Computed values

1. amorphous MoO3 with 4.1 OH per nm² (a model of molybdenum's native oxide), reaction O-H* + MoCl5 → O-MoCl4* + HCl (with that O pulled off the surface), 1.46 nm² cell: HSE06-D3(BJ)//r2SCAN+rVV10 (remark: not checked against measurements; one patch of a glass that a learned potential made; other bonds change too) reaction energy (from the separated reactants to the separated products) -0.84 eV
2. α-cristobalite SiO2(101) surface with 4.9 single silanol groups per nm², band of the O-H stretch of hydrogen-bonded OH bonded to Hf and Si (one mode per cell) at the reacting site before the step O-HfCl3* + H2O → O-HfCl2(OH)* + HCl (earlier: HfCl4 binds at O-H and loses Cl as HCl), 1.6 nm² cell: DFT-PBEsol mean length of the stretching bonds 0.998 Å
3. polar orthorhombic ZrO2 (space group Pca2₁), (111) film at 0% biaxial strain, uniform polarization reversal with oxygen crossing the cation planes, through Pbcm: r2SCAN+rVV10 (remark: not checked against measurements) switching barrier 133.0 meV per formula unit, spontaneous polarization (half the charge switched along c) 66.4 μC/cm², spontaneous polarization (normal to the film) 38.7 μC/cm²
4. β-Si3N4, Ti_i center, in the lowest form on its migration path: DFT-r2SCAN (remark: not checked against measurements) relaxation volume (charge +2, Fermi level at the valence band top) 2.9 Å³, relaxation volume (charge +2, Fermi level at the conduction band bottom) 7.5 Å³
5. gaseous Ge(NH2)2, name: diamidogermanium: binary-encounter-Bethe (BEB) theory on Hartree-Fock orbitals with an ωB97M-V threshold (remark: not checked against measurements; its ionization threshold is unsure) electron-impact ionization rate coefficient (Maxwellian electrons, kT = 2 eV) 3.7e-16 m³/s, electron-impact ionization rate coefficient (Maxwellian electrons, kT = 3 eV) 2.6e-15 m³/s, electron-impact ionization rate coefficient (Maxwellian electrons, kT = 5 eV) 1.5e-14 m³/s, electron-impact ionization rate coefficient (Maxwellian electrons, kT = 10 eV) 6.7e-14 m³/s
6. clean (010)-oriented NiSi surface (Pnma convention, b shorter than a and c), C atom (bonded to 3 H and In; one of 2 alike) of intact adsorbed InMe3, coverage 0.89 per nm²: r2SCAN ΔSCF on r2SCAN+rVV10 geometries (remark: not checked against measurements; the thin slab distorts; the surface is metastable, as it has a lower form; partly dissociated, with a bond stretched by over 18%; at best metastable, as a reacted form is lower) core-level C 1s binding-energy shift (relative to C bonded to 3 H and In in gaseous InMe3, after adding the adsorbate-free surface's work function) -1.36 eV, initial-state part of the C 1s shift (relative to C bonded to 3 H and In in gaseous InMe3, after adding the adsorbate-free surface's work function) 0.59 eV, final-state (screening) part of the C 1s shift (relative to C bonded to 3 H and In in gaseous InMe3, after adding the adsorbate-free surface's work function) -1.95 eV
7. Si2H6* + F* → SiH3SiH2* + HF* on Ir(111) predosed to 7.8 F per nm², 1.03 nm² cell: harmonic transition-state theory on rev-vdW-DF2 (remark: this method missed its lab check on clean surfaces' barriers; an adsorbed state may be short-lived; only a state on top of the layer, and a chemisorbed one may have been missed; it may split as it lands; only an estimate, as no saddle converged; may be too fast, as any rise to the separated fragments isn't counted; a reactant or product has no intact minimum) log10 of the forward rate constant in s⁻¹ (200 °C, per site at unit coverages) 13.0, log10 of the forward rate constant in s⁻¹ (300 °C, per site at unit coverages) 13.1, log10 of the forward rate constant in s⁻¹ (400 °C, per site at unit coverages) 13.1
8. diamond cubic Si (Fd-3m), Tl_Si center, charge 0, spin 1/2, about C3v symmetry, nucleus: Si with 4 Si at 2.35 to 2.36 Å, 6.14 Å from the atom with the most spin, mean of 3 alike: DD-PBE0 on HSE06 geometries (remark: probably depends on the cell's size) net spin on the atom (in its Voronoi cell) 0.021 electrons
9. reaction in which H3PO4 cleaves the Si–O bond of the borosilicate glass model fragment SiF3-OB(OH)2 in an aqueous medium, 3 further explicit waters, etchant at 1 mol/L, associative path: r2SCAN-D4/SMD//B3LYP-D4 (remark: this method missed its lab check; in ωB97M-V/SMD it lies below a neighboring minimum, so is no barrier from that side) Gibbs energy of the first transition state relative to the separated reactants (Si-O forms, 25 °C) 23.3 kJ/mol, Gibbs energy of the third transition state relative to the separated reactants (H transfer, 25 °C) 0.8 kJ/mol, Gibbs energy of the fourth transition state relative to the separated reactants (H transfer, 25 °C) 13.2 kJ/mol, Gibbs energy of the fifth transition state relative to the separated reactants (Si-O breaks and H transfer, 25 °C) 17.9 kJ/mol
10. pristine Cu(111), reaction Et2S → C4H9S* + H* (by C-H scission; Et2S = diethyl sulfide), 0.88 nm² cell, gas at 10 Pa: transition-state theory on r2SCAN+rVV10 (remark: this method missed its lab check on sticking probabilities) Arrhenius activation energy of the reaction from the adsorbed state (250 °C) 1.21 eV, log10 of the prefactor of the reaction from the adsorbed state in s⁻¹ (250 °C) 12.8, log10 of the rate constant of the reaction from the adsorbed state in s⁻¹ (250 °C) 1.2, log10 of the reverse rate constant in s⁻¹ (250 °C) 5.7, log10 of the reaction probability per collision (250 °C) -4.1
11. α-Ta, Co_Ta center: RPBE local moment on the solute 0.0 μB, change in the total moment from the defect 0.0 μB
12. gaseous SiCl2(py), name: dichloro(pyridine)silicon: ωB97M-V//ωB97X-D3(BJ) (remark: not checked against measurements) vertical ionization energy 8.08 eV, adiabatic ionization energy 7.26 eV, vertical electron affinity 0.71 eV, adiabatic electron affinity 1.23 eV, anion vertical detachment energy 1.58 eV